Calculated properties

formula	space group	system	method	remark	a_iso(¹¹⁹Sn) [MHz]	¹¹⁹Sn dipolar hyperfine coupling T (A∥ = a_iso + 2T) [MHz]
rutile O2Sn	-	Mg_Sn center, charge -1, spin 1/2, about Cs symmetry, nucleus: Sn with 6 O at 2.01 to 2.14 Å, 2.14 Å from the atom with the most spin	r²SCAN on HSE06 geometries	the isotropic part lacks core polarization	150	5.25
Si2N2O	Cmc21	Sn on Si's site, charge -1, spin 1/2, about C1 symmetry, nucleus: Sn with 1 O at 2.02 Å and 3 N at 2.05 to 2.11 Å, part of the defect and with the most spin	HSE06	this charge is never the stable one; the isotropic part lacks core polarization	-13049	-186